orthorhombic MgCa4Te4S in Immm by PBEsol (remark: doubtful) => conduction-band effective mass 0.38 m_e
wolframite-type WMgO4 in P2/c, Cd_W defect, 1-in-4 replacement by PBEsol => net μ_spin per cell 4 μ_B, maximum local spin moment 0.845 μ_B
rhombohedral Cu4Ag5 in R3, Li_Ag defect (site 1 of 3), 1-in-20 replacement by r2SCAN => DOS within ~0.4 eV of EF 0.273 states/eV per atom
rhombohedral LaSrAsS (11-20) in R3m, slab thickness = 4.3 Å by HSE06 => electron affinity 2.0 eV
Ni4Pd, (100) slab, thickness ≈ 7 Å, indexed as {211} in the underlying cubic cell, Co substituted for the outermost Ni by PBEsol => average nearest-neighbor distance ⟨dNN⟩ 2.391 angstrom, thickness t measured between outermost atomic centres 6.097 angstrom, nearest-neighbour separation between a substitutional atom and the host film 2.334 angstrom
tetragonal Pd2YGe2 (100) in I4/mmm, slab thickness = 4.2 Å by r2SCAN (remark: doubtful) => DOS within ~0.2 eV of EF 0.609 states/eV per atom
monoclinic Ba2SiS4 in P21/m, Ga_Si defect, 1-in-4 replacement by DD-PBE0 (remark: doubtful: a hybrid seldom loses a moment, so this one has probably kept a false state from its start) => calculated largest Eg near the Fermi energy 3.708 eV, calculated ε(lowest unoccupied) − ε(highest occupied) 0.000 eV, net μ_spin per cell 0.000 μ_B, maximum local spin moment 0.000 μ_B
orthorhombic In2AgSr in Cmcm, neutral In_Sr defect, relative to the pure elements, supercell of 32 atoms by LDA (remark: doubtful: it includes the strain energy of another functional's geometry) => formation enthalpy 1.9 eV
tetragonal Rb2PoCl6 in I4/m, Po-site vanadium, 1-in-4 replacement by PBEsol (remark: doubtful) => calculated largest Eg near the Fermi energy 1.011 eV
monoclinic VAgSrTe3 (001) in P21/m, slab thickness = 9.4 Å by LDA => net spin moment 0.3 Bohr magnetons per atom
211 MAX phase AlHf2C (11-20), slab thickness = 8.1 Å by HSEsol (remark: doubtful: it includes the strain energy of another functional's geometry) => surface formation energy 2.6 J/m2
monoclinic SnGe8C in Cm, neutral V_Ge defect (site 5 of 8), cell size N_atoms = 30 by r2SCAN (remark: doubtful: the cells may differ in a second way, such as a distortion that only some of them made, so their differences needn't come from the stated change) => DOS within ~0.4 eV of EF 0.206 states/eV per atom